Simulation summary

the reaction CH3CHCH3* → CH3CCH3* + H* on Si-terminated tetragonal WSi2(112)
functional: rev-vdW-DF2
remark: this method missed its lab check; the barrier may be too low, as DFT didn't follow the whole path
activation barrier from the adsorbed reactant: 1.58 eV

free pair of neutral nitrogen and lutetium atoms, lowest electronic state found, head-on collision, by centre-of-mass energy
functional: scalar-relativistic ωB97M-V
remark: not checked against measurements
distance of closest approach (at 1 eV): 1.416 Å
distance of closest approach (at 3 eV): 1.355 Å
distance of closest approach (at 10 eV): 1.224 Å
distance of closest approach (at 30 eV): 1.052 Å
distance of closest approach (at 100 eV): 0.844 Å
distance of closest approach (at 300 eV): 0.654 Å

hydroxyl-covered monoclinic ZrO₂(-111) with a bridging OH density of 4.5 × 10¹⁴ cm⁻², Si atom (in C3H7Cl2Si; bonded to C and 2 Cl, and to 2 O of the surface) of reacted Si(nPr)Cl3 (split into C3H7Cl2Si (on O and Zr) and Cl (on Zr)), coverage 0.75 per nm²
functional: PBEsol ΔSCF on r2SCAN+rVV10 geometries
remark: its lab check passed, but had no case like this; other products may be lower
core-level Si 2p3/2 binding energy (from the vacuum level of the adsorbate-free surface, calibrated to one measured line): 107.09 eV

gas-phase reaction Al2(CH3)4Cl2 → 2 Al(CH3)2Cl
functional: ωB97M(2)//PBE0-D3(BJ)
remark: not checked against measurements
dissociation enthalpy at 298 K: 126.2 kJ/mol

4H-silicon carbide, Ru_Si, 4H polytype, charge 0, on the Si site with 4 C at 1.89 to 1.90 Å, atom: C with 3 Si at 1.88 Å and 1 Ru at 1.98 Å, 2.0 Å from the defect
functional: r2SCAN
Bader charge of C (ground state): -2.21 e
change in the Bader charge of C (from the perfect crystal): 0.52 e

beryllium (P6₃/mmc, No. 194), glide on (11-22) with slip vector 1/3[-1-123]
functional: r2SCAN
remark: not checked against measurements
unstable stacking fault energy (relaxed only along the normal): 2129 mJ/m²
fraction of the slip at the energy's maximum (relaxed only along the normal): 0.69
greatest restoring stress (relaxed only along the normal): 28.20 GPa

bare Cu(111), reaction Ru(EtCp)2 → C14H17Ru* + H* (by C-H scission; Ru(EtCp)2 = bis(ethylcyclopentadienyl)ruthenium) at a full inhibitor layer of hexafluoroacetylacetone (enol) (bound by Hhfac → C5HO2F6* + ½ H2; 2.7 per nm²), less one molecule per cell,, 1.48 nm² cell
functional: rev-vdW-DF2//r2SCAN+rVV10
remark: not checked against measurements; an unconfirmed saddle; the inhibitors move aside, over an unknown barrier
transition-state energy (relative to the separated reactants): 0.73 eV
activation barrier (from the adsorbed state): 1.83 eV
shift of the transition-state energy by the inhibitor (inhibited less uninhibited surface, each at its best site): 0.39 eV

short-circuited W(110)/Hf₀.₅Zr₀.₅O₂(001)/W(110) capacitor with a polar Pca2_1 film, 8 cation planes thick, ordered alloy, bcc W strained to fit the film, abrupt single-domain model, polarization counted from cubic fluorite, with 1/2 O added and 1/2 H added for each outermost cation at its top interface, polarized toward the top interface
functional: r2SCAN+rVV10
remark: not checked against measurements
out-of-plane polarization in the film's middle as a share of the bulk's: 102 %

reaction cyclo[C(CH2CH3)CH2CH2CH2CH2]* → cyclo[C(CH2CH3)CH2CH2CH2CH]* + H* on δ-Ni2Si(100)
functional: non-spin-polarized r2SCAN+rVV10//rev-vdW-DF2 in VASP
remark: the same calculation in rev-vdW-DF2 missed its lab check; these minima needn't be the lowest
forward barrier from the local minimum just before the transition state: 0.019 eV
reverse barrier from the local minimum just after the transition state: 0.167 eV

monoclinic gallium(III) oxide, oxygen vacancies, threefold (two octahedral Ga neighbors) O site, neutral
functional: PBEsol
remark: its small supercell probably lowers the symmetry; a lower structure may have been missed; this charge state may not be the stable one
distance from the vacant site to Ga (the nearest Ga): 1.49 Å
distance from the vacant site to Ga (the 2nd nearest Ga): 1.95 Å
distance from the vacant site to Ga (the 3rd nearest Ga): 1.99 Å

interstitial O in amorphous In-Ga-Zn oxide (In:Ga:Zn = 4:1:1), charge -1, with O bonded to Ga at 1.92 Å, Zn at 2.03 Å, In at 2.14 Å
functional: r2SCAN
remark: a learned potential made the glass
Bader charge of that O: -1.09 e

the gas-phase dissociative ionization e⁻ + WF5Cl → WF5 + Cl⁺ + 2 e⁻
functional: PBE0-D3(BJ)//ωB97X-D3(BJ)
remark: not checked against measurements
thermochemical threshold energy at 0 K: 16.26 eV

ScNiC₂ (P4/nmm, No. 129), r2SCAN structure
functional: LAK
ballistic conductance per area (across the (001) plane): 0.536 ×10¹⁵ S/m²
ballistic conductance per area (across the (100) plane): 0.526 ×10¹⁵ S/m²
ballistic conductance per area (across the (110) plane): 0.557 ×10¹⁵ S/m²
ballistic conductance per area (across the (101) plane): 0.539 ×10¹⁵ S/m²
ballistic conductance per area (across the (111) plane): 0.556 ×10¹⁵ S/m²

interstitial H near the interface of amorphous Al2O3 on amorphous InGaZn4O7, 0.8 Å into the amorphous Al2O3 from interface 1, bonded to 1 O at charge +1, bonded to 1 Ga at charge -1
functional: HSE06
remark: one site in one model; shallow levels aren't counted
stable charge across the gap of amorphous InGaZn4O7: 1 e

β-Mo₂N (001) surface without adsorbates, surface N atom (bonded to 5 Mo; level with the surface's top heavy atom; one of 8 alike)
functional: PBEsol ΔSCF on r2SCAN+rVV10 geometries
remark: its lab check passed, but had no case like this
core-level N 1s binding energy (from the Fermi level, calibrated to one measured line): 398.04 eV
core-level N 1s binding-energy shift (relative to the substrate's own line): -0.37 eV

antifluorite dirhodium phosphide
functional: RPBE + Boltzmann transport
remark: the same calculation in r2SCAN missed its lab check
electron mean free path at 295 K, as ρλ over the phonon-limited resistivity: 22.4 nm
current-weighted electron mean free path at 295 K: 22.8 nm

bare α-Al2O3(0001), C atom (bonded to H and 2 C; one of 5 alike) of intact adsorbed aniline, coverage 0.73 per nm²
functional: HSE06 ΔSCF on r2SCAN+rVV10 geometries
remark: not checked against measurements
core-level C 1s binding-energy shift (relative to C bonded to H and 2 C in gaseous aniline, 1.39 and 1.39 Å from its heavy neighbours): 1.05 eV

pristine ruthenium (0001) substrate, C atom (bonded to 2 F, and to 2 Ru of the surface) of intact adsorbed CF2, coverage 0.99 per nm²
functional: r2SCAN+rVV10
shortest bond length C-F: 1.34 Å
longest bond length C-F: 1.43 Å
bond length C-Ru (to the surface): 2.06 Å
height above the adsorbate-free surface's top heavy atom: 1.6 Å

dissociative (e,2e) reaction of gas-phase RuF₂(NH₂) leading to neutral RuF(NH₂) and the F⁺ ion
functional: r2SCAN-D4//ωB97X-D3(BJ)
remark: not checked against measurements; a ground state's spin is unsure
thermochemical threshold energy at 0 K: 21.65 eV

silicon, Au_Si-Fᵢ, charge +1, spin 1/2, about Cs symmetry, nucleus: Au with 6 Si at 2.44 to 2.91 Å and 1 F at 2.57 Å, part of the defect, 2.46 Å from the atom with the most spin
functional: HSE06
net spin on the atom (in its Voronoi cell): 0.118 electrons
net s spin on the atom (in its PAW sphere): -0.008 electrons
net p spin on the atom (in its PAW sphere): 0.064 electrons
net d spin on the atom (in its PAW sphere): 0.026 electrons

rocksalt MgO/BeO (110) superlattice, 2 and 1 cation planes in turn, stress-free, space group P21/m, pseudocubic axes a ≤ b, single domain at 0 K and fixed strain
functional: r2SCAN+rVV10 with PBEsol's Born charges and ε∞
remark: not checked against measurements; r2SCAN+rVV10 misses the rise in permittivity seen in real (Be,Mg)O films
mean static permittivity: 8.86
static permittivity normal to the layers: 7.48
static permittivity along a: 8.07
static permittivity along b: 8.07
static permittivity along c: 10.4

gas-phase reaction vtms → Si(CH2)(CH3)(CHCH2) + CH4, vtms: vinyltrimethylsilane, SiC5H12
functional: rev-vdW-DF2//PBE0-D3(BJ)
remark: the same calculation in ωB97M-V missed its lab check on main-group barriers
activation enthalpy at 298 K (one step): 337.3 kJ/mol

α-cristobalite SiO₂(101) with 4.9 ≡Si-OH per nm² (one OH per surface Si bearing it), etch step (*O)2SiF2 + HCl(g) + H2O(g) → (*O)SiClF2 + *OH + H2O(g) (HCl breaking the Si-O back bond, with H2O as the proton's relay; once the site has reacted with 1 HF), 1.63 nm² cell
functional: ωB97M-V//r2SCAN+rVV10
remark: not checked against measurements
reaction energy (from the separated reactants to the separated products): 0.30 eV
reaction energy (from the separated reactants to the separated products, at the best site found): 0.06 eV
reaction energy (from the separated reactants to the adsorbed products, before desorption): -0.28 eV

prereaction complex for the ligand exchange Ir(CH₂CHCH₂)(CO)₃(g) + AlH₃(g) → IrH(CO)₃(g) + AlH₂(CH₂CHCH₂)(g), singlet
functional: PBE0-D3(BJ)//ωB97X-D3(BJ)
remark: not checked against measurements
enthalpy at 298 K relative to the separated reactants: -65.7 kJ/mol